DFT results

Within HSE06 + SOC, the InSb/CdTe heterojunction (substrate: InSb(110)) (remark: this method failed a lab check: barrier for electrons) is found to have an electron barrier from the first layer into the second of 0.482 eV. the Cd$_{0.6875}$Zn$_{0.3125}$S/MgSe$_{0.125}$S$_{0.875}$ heterojunction (substrate: GaAs(001)) was studied in HSE06 + SOC, where its electron barrier from the first layer into the second equals 1.162 eV, its hole barrier from the first layer into the second equals 0.719 eV, its calculated first layer's gap equals 2.353 eV and its calculated second layer's gap equals 4.234 eV.